With r2SCAN, we obtain for Pt3AuAs8 (space group R-3) a colour CIELAB (L*) of 78, a colour CIELAB (a*) of 0.00, a colour CIELAB (b*) of 0.00 and a colour CIELAB (C*) of 0.00.

Calculations on Mg4Sr3 (space group I4/mmm) with r2SCAN yield a permittivity at 633 nm (ε1) of -12 and a permittivity at 633 nm (ε2) of 11.